Simulation summary

crystal & case & functional & remark & 0 K thermochemical limit for the reaction [eV] \\
\hline
neutral Cl loss channel in DEA to gaseous GaCl₃(NH₃) leaving GaCl₂(NH₃)⁻ as a loosely bound complex & - & ωB97M-V//ωB97X-D3(BJ) & not checked against measurements & 2.01 \\
the gas-phase dissociative electron attachment e⁻ + W(CO)5(NCMe) → W(CO)5⁻ + MeCN & NCMe: acetonitrile & ωB97M-V//ωB97X-D3(BJ) & not checked against measurements & -0.62 \\
gas-phase reaction e + Co(C₂H₄) → C₂H₄⁺ + Co + 2e & - & PBE0-D3(BJ)//ωB97X-D3(BJ) & not checked against measurements; a ground state's spin is unsure & 10.99 \\
gas-phase ion-pair formation e⁻ + Si(NMe2)(OEt) → Si(OEt)⁺ + NMe2⁻ + e⁻ & - & B2GP-PLYP-D3(BJ)//ωB97X-D3(BJ) & not checked against measurements & 9.52 \\